compound, system, functional, remark, s-like net spin within the atom's PAW radius [electrons], n_p↑ − n_p↓ within the atomic PAW sphere [electrons], net spin of d character in the atom's projector augmented-wave sphere [electrons]
a-InGaZnO₄ (cooling rate 3 K/ps), "In atom (neighbours O at 2.04, 2.11, 2.20 and 2.27 Å; nearest metal In at 3.09 Å; 2.08 Å from the defect) with the most spin in its sphere at an O vacancy (charge +1; the missing O was bonded to 3 In; nearest metals In at 2.1 Å, In at 2.2 Å, In at 2.3 Å, Zn at 2.9 Å and Ga at 3.4 Å)", DFT-r2SCAN, a learned potential made the glass; this form is never the stable one in HSE06, 0.083, 0.045, 0.006